DFT results

## gas-phase protolysis Pt(CH3)3Cp + CH3SH → Pt(CH3S)(CH3)2Cp + CH4
ωB97X-D3(BJ) results
Pt-C distance (reacting bond in the first reactant): 2.05 Å
Pt-C Mayer bond order (reacting bond in the first reactant): 0.94
Hirshfeld charge on the Pt in the first reactant: 0.49 e
H-S distance (reacting bond in the second reactant): 1.34 Å
H-S Mayer bond order (reacting bond in the second reactant): 0.98

## Pt(CH₃)I(CO)₂ + HI → PtI₂(CO)₂ + CH₄ TS (protolysis, gas phase), on the singlet surface
ωB97X-D3(BJ) results
Pt-C distance (breaking bond): 2.24 Å
Pt-C Mayer bond order (breaking bond): 0.57
H-I distance (breaking bond): 2.04 Å
H-I Mayer bond order (breaking bond): 0.48
Pt-I distance (forming bond): 2.95 Å
Pt-I Mayer bond order (forming bond): 0.29